Computed values

## rock-salt SiC in Fm-3m
PET-OMAD-S (machine-learned potential) results
energy relative to the R3m structure: 658.4 meV/atom